Simulation summary

1. CH_S in free-standing monolayer 1T-SnS2: HSE (remark: not checked against measurements) formation energy when neutral (from graphite, H2 gas and α-S) 3.56 eV
2. Fe adatom defect in free-standing monolayer WSe2 (2H phase): r²SCAN+rVV10 (remark: not checked against measurements) E^f[D^0] with bcc Fe as the Fe reservoir 3.59 eV
3. adatom of H on free-standing monolayer MoS2 (2H) under 4% biaxial tension: HSE (remark: depends on the cell's size; not checked against measurements) formation energy of the neutral defect relative to gas-phase H2 1.19 eV
4. Ga replacing B next to a vacant N site in a free-standing h-BN monolayer: HSE (remark: a lower bound, as the guest's own compounds aren't counted; not checked against measurements) zero-charge defect formation energy, boron-rich growth conditions, solid Ga as reference phase 5.78 eV, zero-charge defect formation energy, nitrogen-rich growth conditions, solid Ga as reference phase 5.78 eV
5. substitutional Al on the Se site in freestanding 2H-MoSe2 monolayer: HSE (remark: not checked against measurements) formation energy when neutral (from fcc Al and solid Se) 3.30 eV
6. Au adatom defect in free-standing monolayer MoTe2 (2H phase): r²SCAN+rVV10 (remark: not checked against measurements) E^f[D^0] with fcc Au as the Au reservoir 2.43 eV
7. Co_Pt in free-standing monolayer 1T-PtS2: r²SCAN+rVV10 (remark: a lower bound, as the guest's own compounds aren't counted; not checked against measurements) formation energy of the neutral defect (Pt-rich, Co from hcp Co) 0.73 eV, formation energy of the neutral defect (S-rich, Co from hcp Co) -0.37 eV
8. chlorine atom replacing oxygen in a free-standing SnO monolayer: rev-vdW-DF2 (remark: the same atoms are lower as another defect; a lower bound, as the guest's own compounds aren't counted; not checked against measurements) formation energy in charge state 0, Sn-rich conditions, with Cl in equilibrium with Cl2 gas 0.08 eV, formation energy in charge state 0, O-rich conditions, with Cl in equilibrium with Cl2 gas 2.70 eV
9. vacancy of S in free-standing monolayer WS2 (2H) under 2% biaxial compression: rev-vdW-DF2 (remark: not checked against measurements) ΔHf for q = 0 with α-S as the reservoir 2.57 eV, zero-charge formation energy in W-rich growth conditions 1.35 eV, zero-charge formation energy in S-rich growth conditions 2.57 eV
10. Re_Hf in free-standing monolayer 1T-HfSe2: r²SCAN+rVV10 (remark: not checked against measurements) formation energy when neutral (from hcp Re and hcp Hf) 4.62 eV
11. Re on Zr's site in free-standing monolayer 1T-ZrSe2: rev-vdW-DF2 (remark: not checked against measurements) formation energy when neutral (from hcp Re and hcp Zr) 4.62 eV
12. Cu substituting for Pd in freestanding pentagonal-structured monolayer PdSe2: rev-vdW-DF2 (remark: not checked against measurements) formation energy when neutral (from fcc Cu and fcc Pd) 0.94 eV
13. Pd_Pt in free-standing monolayer 1T-PtSe2: rev-vdW-DF2 (remark: not checked against measurements) formation energy when neutral (from fcc Pd and fcc Pt) 0.39 eV
14. fluorine atom replacing sulfur in a free-standing GaS monolayer: rev-vdW-DF2 (remark: a lower bound, as the guest's own compounds aren't counted; not checked against measurements) formation energy in charge state 0, Ga-rich conditions, with F in equilibrium with F2 gas -2.04 eV, formation energy in charge state 0, S-rich conditions, with F in equilibrium with F2 gas -0.76 eV
15. arsenic atom replacing indium in a free-standing InSe monolayer: r²SCAN+rVV10 (remark: not checked against measurements) q = 0 formation energy w.r.t. solid As and solid In 2.35 eV
16. W on Zr's site in free-standing monolayer 1T-ZrS2: rev-vdW-DF2 (remark: not checked against measurements) formation energy when neutral (from bcc W and hcp Zr) 4.19 eV
17. Cr_Hf in free-standing monolayer 1T-HfS2: HSE (remark: depends on the cell's size; a hybrid suits the metal reservoir poorly; not checked against measurements) formation energy when neutral (from bcc Cr and hcp Hf) 3.97 eV
18. H_ad on free-standing ML GaSe: r²SCAN+rVV10 (remark: the same atoms are lower as another defect; not checked against measurements) formation energy of the neutral defect relative to gas-phase H2 1.96 eV
19. Nb on Zr's site in free-standing monolayer ZrNCl (β): r²SCAN+rVV10 (remark: depends on the cell's size; not checked against measurements) formation energy when neutral (from bcc Nb and hcp Zr) 2.57 eV
20. Bi_Sn in free-standing monolayer 1T-SnSe2: HSE (remark: a lower bound, as the guest's own compounds aren't counted; not checked against measurements) zero-charge defect formation energy, tin-rich growth conditions, solid Bi as reference phase 1.16 eV, zero-charge defect formation energy, selenium-rich growth conditions, solid Bi as reference phase -0.06 eV